| formula | space group | case | functional | result |
|---|---|---|---|---|
| Ru2TiTa(110) | P4/mmm, #123 | 6.5 Å film | DFT-PBEsol | average nearest-neighbor distance ⟨dNN⟩ 2.625 Å; slab thickness between the outermost nuclei 4.441 Å; shortest nearest-neighbor distance 2.573 Å |
| Cd2SrSb2(11-20) | P-3m1, #164 | 9.6 Å film | DFT-PBE | average nearest-neighbor distance ⟨dNN⟩ 2.974 Å; slab thickness between the outermost nuclei 7.653 Å; shortest nearest-neighbor distance 2.868 Å |
| Mo2W3Si10(100) | C2/m, #12 | 8.3 Å film | DFT-PBEsol | average nearest-neighbor distance ⟨dNN⟩ 2.553 Å; slab thickness between the outermost nuclei 7.896 Å; shortest nearest-neighbor distance 2.514 Å |
| Sn2GeSe6 | C2/m, #12 | two-dimensional structure, 1 layer | r²SCAN+D3(BJ) | average nearest-neighbor distance ⟨dNN⟩ 2.629 Å; z_max − z_min of the atomic positions 3.206 Å; cell parameter a 3.746 Å; length of lattice vector b 19.47 Å |
| hafnium silicon selenide (HfSiSe) | P4/nmm, #129 | (100) face, 5.3 Å film | DFT-PBE | average nearest-neighbor distance ⟨dNN⟩ 2.629 Å; slab thickness between the outermost nuclei 3.639 Å; shortest nearest-neighbor distance 2.488 Å |
| nickel (Ni) | - | (001) face, 8.8 Å film | DFT-PBE | average nearest-neighbor distance ⟨dNN⟩ 2.451 Å; slab thickness between the outermost nuclei 6.938 Å; shortest nearest-neighbor distance 2.442 Å |
| L10 GaTi(110) | - | 9.8 Å film | DFT-PBEsol | average nearest-neighbor distance ⟨dNN⟩ 2.751 Å; slab thickness between the outermost nuclei 7.958 Å; shortest nearest-neighbor distance 2.724 Å |
| Al2NP(11-20) | R3m, #160 | 8.6 Å film | DFT-PBEsol | average nearest-neighbor distance ⟨dNN⟩ 1.988 Å; slab thickness between the outermost nuclei 8.001 Å; shortest nearest-neighbor distance 1.819 Å |
| ZnTiTe4(100) | P2/m, #10 | 5.9 Å film | DFT-PBEsol | average nearest-neighbor distance ⟨dNN⟩ 2.669 Å; slab thickness between the outermost nuclei 3.765 Å; shortest nearest-neighbor distance 2.613 Å |
| P2Se3 | P21/c | sheet, 1 layer | PBE+D3(BJ) | average nearest-neighbor distance ⟨dNN⟩ 2.300 Å; z_max − z_min of the atomic positions 2.788 Å; cell parameter a 4.310 Å; length of lattice vector b 11.46 Å |
| VTiO4(100) | I-4m2, #119 | 5.6 Å film | DFT-PBE | average nearest-neighbor distance ⟨dNN⟩ 1.845 Å; slab thickness between the outermost nuclei 4.583 Å; shortest nearest-neighbor distance 1.746 Å |
| nickel disilicide (NiSi2) | - | slab model of the (111) surface, about 9 Å thick, with Pt for the outermost Si | DFT-PBEsol | average nearest-neighbor distance ⟨dNN⟩ 2.255 Å; z_max − z_min of the atomic positions 8.255 Å; nearest-neighbour distance from a substitution site to the rest of the slab 2.406 Å |
| baddeleyite-type hafnium(IV) oxide(010) | - | 7.7 Å film | DFT-PBEsol | average nearest-neighbor distance ⟨dNN⟩ 1.997 Å; slab thickness between the outermost nuclei 6.711 Å; shortest nearest-neighbor distance 1.900 Å |
| ZnCd4Te5(100) | Imm2, #44 | 4.6 Å film | DFT-PBE | average nearest-neighbor distance ⟨dNN⟩ 2.715 Å; slab thickness between the outermost nuclei 2.938 Å; shortest nearest-neighbor distance 2.592 Å |
| RhRe | - | slab model of the (110) surface, about 10 Å thick ({100} on the underlying cubic axes), with Pt for the outermost Rh | DFT-PBE | average nearest-neighbor distance ⟨dNN⟩ 2.626 Å; z_max − z_min of the atomic positions 7.585 Å; nearest-neighbour distance from a substitution site to the rest of the slab 2.649 Å |
| MoTiSi4(110) | F222, #22 | 4.0 Å film | DFT (LDA) | average nearest-neighbor distance ⟨dNN⟩ 2.516 Å; slab thickness between the outermost nuclei 2.308 Å; shortest nearest-neighbor distance 2.479 Å |
| ZnMgO2(110) | P4/mmm, #123 | 6.4 Å film | DFT-PBEsol | average nearest-neighbor distance ⟨dNN⟩ 2.107 Å; slab thickness between the outermost nuclei 4.343 Å; shortest nearest-neighbor distance 2.085 Å |
| HfTiSi2 | - | (010) film, about 10 Å thick (on the ordered crystal's own axes), with Ta for the outermost Hf | DFT-PBE | average nearest-neighbor distance ⟨dNN⟩ 2.502 Å; z_max − z_min of the atomic positions 9.282 Å; nearest-neighbour distance from a substitution site to the rest of the slab 2.470 Å |
| manganese monoantimonide (MnSb) | P63/mmc, #194 | (11-20) face, 6.0 Å film | DFT-PBEsol | average nearest-neighbor distance ⟨dNN⟩ 2.658 Å; slab thickness between the outermost nuclei 4.099 Å; shortest nearest-neighbor distance 2.628 Å |
| zinc tin trioxide (ZnSnO3) | C2/m, #12 | (001) face, 5.9 Å film | DFT-PBEsol | average nearest-neighbor distance ⟨dNN⟩ 1.935 Å; slab thickness between the outermost nuclei 4.719 Å; shortest nearest-neighbor distance 1.880 Å |
| ZnSiPAs | - | (11-20) film, about 8 Å thick (on the ordered crystal's own axes), with Sb for the outermost As | DFT-PBE | average nearest-neighbor distance ⟨dNN⟩ 2.344 Å; z_max − z_min of the atomic positions 7.231 Å; nearest-neighbour distance from a substitution site to the rest of the slab 2.534 Å |
| monoclinic cobalt diantimonide(001) | P21/c, #14 | 5.8 Å film | DFT-PBEsol | average nearest-neighbor distance ⟨dNN⟩ 2.427 Å; slab thickness between the outermost nuclei 3.429 Å; shortest nearest-neighbor distance 2.402 Å |
| Al5Ag2Ni(110) | Pmm2, #25 | 7.0 Å film | DFT-PBEsol | average nearest-neighbor distance ⟨dNN⟩ 2.579 Å; slab thickness between the outermost nuclei 4.943 Å; shortest nearest-neighbor distance 2.393 Å |
| NaScHgCd | P4mm | (110) surface, 7.4 Å film | DFT-PBEsol | average nearest-neighbor distance ⟨dNN⟩ 2.945 Å; slab thickness between the outermost nuclei 5.796 Å; shortest nearest-neighbor distance 2.833 Å |